DFT (r2SCAN) predicts that Cl on the P site (Cl_P) in zinc-blende gallium(III) phosphide (charge-neutral defect, Cl displaced from the lattice site after relaxation) (remark: rough, as an atom is too loosely held to be harmonic) has a stretching force constant between Cl and Ga (the 2 nearest Ga among the neighbors of Cl and of its starting site) of 2.7 eV/Å² and a stretching force constant between Cl and Ga (the 3rd to 4th nearest Ga among the neighbors of Cl and of its starting site) of 1.0 eV/Å².
DFT (r2SCAN) predicts that Cl on the Sb site (Cl_Sb) in cubic gallium(III) antimonide (defect charge of +2) (remark: rough, as an atom is too loosely held to be harmonic) has a stretching force constant between Cl and Ga (the 2 nearest Ga) of -0.1 eV/Å² and a stretching force constant between Cl and Ga (the 3rd to 4th nearest Ga) of -0.6 eV/Å².